Compound & Symmetry & Case & Method & Remark & Result \\
\hline
tetragonal Pd-Au-In compound PdAuIn$_2$ & P4/mmm & - & r2SCAN & - & cell parameter a 3.359 Å; lattice parameter c 6.625 Å \\
rock salt scandium monosulphide & - & - & LDA & - & DOS within ~0.4 eV of E$_F$ 0.494 states/eV per atom \\
tetragonal Ti$_5$In$_2$Sb (titanium indium antimonide) & I4/mmm & neutral Sb on the Ti site (next to 4 Sb and 8 Ti), 32 atoms/cell & GAM & - & DOS within ~0.4 eV of E$_F$ 0.880 states/eV per atom \\
monoclinic Ba$_3$Zn$_2$P$_4$ (barium zinc phosphide) & C2/m & (010) surface, 6.5 Å slab & PBEsol & - & E$_{surf}$ 0.80 J/m^2 \\
orthorhombic Y-Sc-Au compound Y$_2$ScAu & Imm2 & (010) surface, 5.1 Å slab & LDA & - & DOS within ~0.2 eV of E$_F$ 2.084 states/eV per atom \\
AgF2 & Pbcn & (010) surface, 15.9 Å film & PBEsol & doubtful & E$_{vac}$ − E$_F$ 7.21 eV \\
Si7C5Ge2 & Imm2 & Sn substituting for Ge, 1 in 4 & LDA & doubtful: it includes the strain energy of another functional's geometry & substitution energy 1.23 eV \\
half-Heusler TaIrGe & - & - & r2SCAN+D3(BJ) & - & electron band mass 0.28 mₑ \\
HfWS4 & P21 & (100) surface, 5.6 Å film & PBEsol & - & mean nearest-neighbor separation 2.438 Å; distance between the top and bottom atomic planes of the slab 3.447 Å; shortest interatomic contact 2.422 Å \\
rhombohedral La-Rh-Co-Ga compound LaRh$_2$CoGa$_4$ & R$\bar{3}$m & (11$\bar{2}$0) surface, 10.4 Å slab & PBEsol & - & theoretical band gap 0.00 eV \\
monoclinic Ti$_3$MoC$_4$ (titanium molybdenum carbide) & C2/m & (010) surface, 7.6 Å slab & PET-OMat-S (machine-learned potential) & - & E$_{surf}$ 3.12 J/m^2 \\
tetragonal Y$_4$InSe$_3$ (yttrium indium selenide) & I4/mmm & - & PBEsol & - & compression modulus 74 GPa \\
rhombohedral Sc$_2$CF$_2$ & R$\bar{3}$m & ultrathin sheet, 1-layer & vdW-DF2 & - & valence band maximum below the vacuum level 5.31 eV \\
rhombohedral CsRhSeS & R3m & - & HSE06 & - & ρ 6.074 g/cm3; mean nearest-neighbor separation 2.679 Å; average distance between Se and its 3 nearest neighbours 2.503 Å; average distance between S and its 3 nearest neighbours 2.452 Å \\
monoclinic ordered YSc$_{0.75}$In$_{0.25}$N$_2$ & P2/m & neutral Sc vacancy (site 1 of 2), vs. pure elements, 32 atoms/cell & r2SCAN & - & defect formation energy 10.26 eV \\
hexagonal lanthanum yttriate & P6/mmm & - & PBEsol & - & ΔE$_f$ -3.30 eV atom⁻¹ \\